At the DFT-PBEsol level, CoRhGe (Pnma, no. 62) shows a magnetization M of 0.2 μB/atom.

According to HSEsol, Cs2SnGeCl6 (R3m, no. 160) has a magnetization M of 0.0 μB/atom.

According to r2SCAN+rVV10, NiC (R-3m, no. 166) (remark: the magnetic order is undecided) has a magnetization M of 0.3 μB/atom.

At the DFT-r2SCAN level, defect chalcopyrite ZnGa2Se4 (I-4) shows a magnetization M of 0.0 μB/atom.

According to DFT-r2SCAN, Na2Cd2OTe2 (C2/m, no. 12) has a magnetization M of 0.0 μB/atom.

At the DFT-r2SCAN level, Zn3Mo2N4 (R3m) shows a magnetization M of 0.0 μB/atom.

According to DFT-r2SCAN, Ti11MnO4 (P63/mmc, no. 194) has a magnetization M of 0.0 μB/atom.

According to DFT-r2SCAN, Ag2Mg2SiO5 (Ibam, no. 72) has a magnetization M of 0.0 μB/atom.